With unimolecular rate theory on PBE0-D3(BJ), we obtain for gaseous AlH2F (N2 bath gas at 100 Pa, reactant at 10 Pa) (remark: the same calculation in ωB97M-V missed its lab check on main-group rates) a log10 of the summed rate of all one-step unimolecular decomposition pathways in s⁻¹ at 100 °C of -32.4, a log10 of the summed rate of all one-step unimolecular decomposition pathways in s⁻¹ at 200 °C of -23.1, a log10 of the summed rate of all one-step unimolecular decomposition pathways in s⁻¹ at 300 °C of -17.0 and a log10 of the summed rate of all one-step unimolecular decomposition pathways in s⁻¹ at 400 °C of -12.8. With unimolecular rate theory on ωB97M(2)//PBE0-D3(BJ), we obtain for gaseous Al(N(CH3)2)I2 (N2 bath gas at 100 Pa, reactant at 10 Pa) (remark: the same calculation in ωB97M-V missed its lab check on main-group rates) a log10 of the summed rate of all one-step unimolecular decomposition pathways in s⁻¹ at 100 °C of -10.5, a log10 of the summed rate of all one-step unimolecular decomposition pathways in s⁻¹ at 200 °C of -5.4, a log10 of the summed rate of all one-step unimolecular decomposition pathways in s⁻¹ at 300 °C of -2.1, a log10 of the summed rate of all one-step unimolecular decomposition pathways in s⁻¹ at 400 °C of 0.3 and a T_dec (total one-step unimolecular decomposition rate = 0.01 s⁻¹) of 305 °C. With unimolecular rate theory on CCSD(T)//PBE0-D3(BJ), we obtain for gaseous SiBr3CH3 (N2 bath gas at 100 Pa, reactant at 10 Pa) (remark: the same calculation in ωB97M-V missed its lab check on main-group rates) a log10 of the summed rate of all one-step unimolecular decomposition pathways in s⁻¹ at 100 °C of -32.2, a log10 of the summed rate of all one-step unimolecular decomposition pathways in s⁻¹ at 200 °C of -22.3, a log10 of the summed rate of all one-step unimolecular decomposition pathways in s⁻¹ at 300 °C of -15.6, a log10 of the summed rate of all one-step unimolecular decomposition pathways in s⁻¹ at 400 °C of -10.7 and a T_dec (total one-step unimolecular decomposition rate = 0.01 s⁻¹) of 715 °C. With unimolecular rate theory on ωB97M-V//PBE0-D3(BJ), we obtain for gaseous SiH4 (N2 bath gas at 100 Pa, reactant at 10 Pa) (remark: this method missed its lab check on main-group rates) a log10 of the summed rate of all one-step unimolecular decomposition pathways in s⁻¹ at 100 °C of -20.8, a log10 of the summed rate of all one-step unimolecular decomposition pathways in s⁻¹ at 200 °C of -13.9, a log10 of the summed rate of all one-step unimolecular decomposition pathways in s⁻¹ at 300 °C of -9.4, a log10 of the summed rate of all one-step unimolecular decomposition pathways in s⁻¹ at 400 °C of -6.3 and a T_dec (total one-step unimolecular decomposition rate = 0.01 s⁻¹) of 620 °C. Calculations on gaseous HCOOH (N2 bath gas at 100 Pa, reactant at 10 Pa) with unimolecular rate theory on r²SCAN-D4//PBE0-D3(BJ) (remark: the same calculation in ωB97M-V missed its lab check on main-group rates) yield a log10 of the summed rate of all one-step unimolecular decomposition pathways in s⁻¹ at 100 °C of -24.4, a log10 of the summed rate of all one-step unimolecular decomposition pathways in s⁻¹ at 200 °C of -16.7, a log10 of the summed rate of all one-step unimolecular decomposition pathways in s⁻¹ at 300 °C of -11.7, a log10 of the summed rate of all one-step unimolecular decomposition pathways in s⁻¹ at 400 °C of -8.2 and a T_dec (total one-step unimolecular decomposition rate = 0.01 s⁻¹) of 710 °C. With unimolecular rate theory on PBE0-D3(BJ), we obtain for gaseous Al(C2H5)2Cp (N2 bath gas at 100 Pa, reactant at 10 Pa) (remark: the same calculation in ωB97M-V missed its lab check on main-group rates) a log10 of the summed rate of all one-step unimolecular decomposition pathways in s⁻¹ at 100 °C of -9.3, a log10 of the summed rate of all one-step unimolecular decomposition pathways in s⁻¹ at 200 °C of -4.6, a log10 of the summed rate of all one-step unimolecular decomposition pathways in s⁻¹ at 300 °C of -1.5, a log10 of the summed rate of all one-step unimolecular decomposition pathways in s⁻¹ at 400 °C of 0.6 and a T_dec (total one-step unimolecular decomposition rate = 0.01 s⁻¹) of 280 °C. Calculations on gaseous Zn(C2H5)(acac) (10 Pa in 100 Pa of N2, acac: acetylacetonate) with unimolecular rate theory on ωB97M-V//PBE0-D3(BJ) (remark: this method missed its lab check on main-group rates) yield a log10 of the summed rate of all one-step unimolecular decomposition pathways in s⁻¹ at 100 °C of -15.8, a log10 of the summed rate of all one-step unimolecular decomposition pathways in s⁻¹ at 200 °C of -9.8, a log10 of the summed rate of all one-step unimolecular decomposition pathways in s⁻¹ at 300 °C of -5.8, a log10 of the summed rate of all one-step unimolecular decomposition pathways in s⁻¹ at 400 °C of -2.6 and a T_dec (total one-step unimolecular decomposition rate = 0.01 s⁻¹) of 420 °C. Calculations on gaseous Al(C2H5)2(acac) (10 Pa in 100 Pa of N2, acac: acetylacetonate) with unimolecular rate theory on r²SCAN-D4//PBE0-D3(BJ) (remark: the same calculation in ωB97M-V missed its lab check on main-group rates) yield a log10 of the summed rate of all one-step unimolecular decomposition pathways in s⁻¹ at 100 °C of -16.2, a log10 of the summed rate of all one-step unimolecular decomposition pathways in s⁻¹ at 200 °C of -9.9, a log10 of the summed rate of all one-step unimolecular decomposition pathways in s⁻¹ at 300 °C of -5.4, a log10 of the summed rate of all one-step unimolecular decomposition pathways in s⁻¹ at 400 °C of -1.6 and a T_dec (total one-step unimolecular decomposition rate = 0.01 s⁻¹) of 390 °C. With unimolecular rate theory on ωB97M(2)//PBE0-D3(BJ), we obtain for gaseous Ti(CH3CH(CH3)O)4 (N2 bath gas at 100 Pa, reactant at 10 Pa) (remark: the same calculation in ωB97M-V missed its lab check on main-group rates) a log10 of the summed rate of all one-step unimolecular decomposition pathways in s⁻¹ at 100 °C of -13.6, a log10 of the summed rate of all one-step unimolecular decomposition pathways in s⁻¹ at 200 °C of -7.8, a log10 of the summed rate of all one-step unimolecular decomposition pathways in s⁻¹ at 300 °C of -4.0, a log10 of the summed rate of all one-step unimolecular decomposition pathways in s⁻¹ at 400 °C of -1.3 and a T_dec (total one-step unimolecular decomposition rate = 0.01 s⁻¹) of 370 °C. With unimolecular rate theory on r²SCAN-D4//PBE0-D3(BJ), we obtain for gaseous Al(N(CH3)2)F2 (N2 bath gas at 100 Pa, reactant at 10 Pa) (remark: the same calculation in ωB97M-V missed its lab check on main-group rates) a log10 of the summed rate of all one-step unimolecular decomposition pathways in s⁻¹ at 100 °C of -7.5, a log10 of the summed rate of all one-step unimolecular decomposition pathways in s⁻¹ at 200 °C of -3.0, a log10 of the summed rate of all one-step unimolecular decomposition pathways in s⁻¹ at 300 °C of -0.2, a log10 of the summed rate of all one-step unimolecular decomposition pathways in s⁻¹ at 400 °C of 1.8 and a T_dec (total one-step unimolecular decomposition rate = 0.01 s⁻¹) of 230 °C. Calculations on gaseous Al(CH3O)I2 (N2 bath gas at 100 Pa, reactant at 10 Pa) with unimolecular rate theory on PBE0-D3(BJ) (remark: the same calculation in ωB97M-V missed its lab check on main-group rates) yield a log10 of the summed rate of all one-step unimolecular decomposition pathways in s⁻¹ at 100 °C of -13.4, a log10 of the summed rate of all one-step unimolecular decomposition pathways in s⁻¹ at 200 °C of -7.5, a log10 of the summed rate of all one-step unimolecular decomposition pathways in s⁻¹ at 300 °C of -3.9, a log10 of the summed rate of all one-step unimolecular decomposition pathways in s⁻¹ at 400 °C of -1.4 and a T_dec (total one-step unimolecular decomposition rate = 0.01 s⁻¹) of 370 °C. Calculations on gaseous AlHBr2 (N2 bath gas at 100 Pa, reactant at 10 Pa) with unimolecular rate theory on r²SCAN-D4//PBE0-D3(BJ) (remark: the same calculation in ωB97M-V missed its lab check on main-group rates) yield a log10 of the summed rate of all one-step unimolecular decomposition pathways in s⁻¹ at 100 °C of -22.7, a log10 of the summed rate of all one-step unimolecular decomposition pathways in s⁻¹ at 200 °C of -15.5, a log10 of the summed rate of all one-step unimolecular decomposition pathways in s⁻¹ at 300 °C of -10.9, a log10 of the summed rate of all one-step unimolecular decomposition pathways in s⁻¹ at 400 °C of -7.7 and a T_dec (total one-step unimolecular decomposition rate = 0.01 s⁻¹) of 715 °C.